Calculated properties

At the DFT-LDA level, BiIn [P4/mmm] shows a calculated energy band gap of 0.00 eV.

At the DFT (PBE) level, Ni4Pt [C2/m] (AFM, alternating (010) planes) shows a calculated energy band gap of 0.00 eV.

At the DFT (PBE) level, Hf2GeTiO8 [P-42m] (on the lattice of Hf2ZrTiO8) shows a calculated energy band gap of 2.41 eV.

According to DFT (PBEsol), a 2D form of SnGeSb4Te8 (isotropic in-plane strain of +2%) has a calculated energy band gap of 0.29 eV.